Calculated properties

NaLiAl3SbTe4 [P1] by HSE06 → HSE06 I_IR of the most intense line 477 km/mol per formula unit, summed intensity of all IR-active modes per unit volume with the HSE06 hybrid functional 9.62 km/mol per Å³, fraction of the total IR intensity in the strongest line (HSE06) 16 %, highest zone-centre vibrational wavenumber from HSE06, excluding the LO shift 338 cm⁻¹